Simulation summary

adsorbed MoO2I2 on Mo(321) with preadsorbed CO at 7.2 per nm² (lateral cell area: 1.11 nm²) was studied in RPBE//rev-vdW-DF2 (remark: the same calculation in rev-vdW-DF2 missed its lab check on clean surfaces; the layer rearranges into a higher form than its reference, and a lower one may exist; it may split as it lands), where its chemisorption or physisorption energy (negative if bound) equals -2.16 eV and its ΔE_ads relative to the clean surface (positive = weaker adsorption) equals 2.64 eV.

Rh(acac)3 adsorbed on Rh(211) precovered with 5.6 CO per nm² (1.78 nm² cell, acac: acetylacetonate) was studied in optB88-vdW//rev-vdW-DF2 (remark: the same calculation in rev-vdW-DF2 missed its lab check on clean surfaces), where its chemisorption or physisorption energy (negative if bound) equals -2.62 eV and its ΔE_ads relative to the clean surface (positive = weaker adsorption) equals 0.36 eV.

adsorbed CH3CH2I on Ru(0001) with preadsorbed C2H5 at 4.9 per nm² (lateral cell area: 1.02 nm²) was studied in optB88-vdW//rev-vdW-DF2 (remark: the same calculation in rev-vdW-DF2 missed its lab check on clean surfaces; the layer has a lower arrangement that the search missed; the search may have missed a lower arrangement of the layer), where its chemisorption or physisorption energy (negative if bound) equals -0.91 eV and its ΔE_ads relative to the clean surface (positive = weaker adsorption) equals 0.49 eV.